| Compound | Case | Method | Remark | Number of contacts per unit area between film O and electrode Si atoms [per nm²] | Smallest interatomic separation between film-side O and electrode-side Si [Å] | Average length of interfacial contacts between O atoms of the film and Si atoms of the electrode [Å] | Number of contacts per unit area between film Hf and electrode Si atoms [per nm²] | Smallest interatomic separation between film-side Hf and electrode-side Si [Å] | Average length of interfacial contacts between Hf atoms of the film and Si atoms of the electrode [Å] |
|---|---|---|---|---|---|---|---|---|---|
| short-circuited CoSi$_{2}$/o-Hf$_{0.5}$Zr$_{0.5}$O$_{2}$/CoSi$_{2}$ heterostructure (polar Pca2_1 phase, Si-terminated electrodes, all layers (001)-oriented) | 8 cation planes thick, ordered alloy, fluorite-type CoSi2 strained to fit the film, abrupt single-domain model, polarization counted from cubic fluorite, with 1/2 O removed and 1/2 F added for each outermost cation at its top interface, polarized away from the top interface, at the interface that the polarization points toward | r2SCAN+rVV10 | not checked against measurements; the electrode is strained by up to 5.1% | 7.6 | 1.73 | 1.73 | 15.1 | 2.81 | 2.95 |